Simulation summary

- spinel MnO2, (001) facet, 4.0 Å thick: PBEsol (remark: not the ground state) magnetic moment 1.00 μB per atom
- orthorhombic GdMnO3 (Pnma), (100) facet, 11.1 Å thick: HSE06 (remark: not the ground state) magnetic moment 2.20 μB per atom
- tetragonal Pd3NiCu2 (P4/mmm), (110) facet, 4.1 Å thick: PBEsol magnetic moment 0.23 μB per atom
- cubic VCrFe2 (F-43m): SOGGA magnetic moment 0.75 μB per atom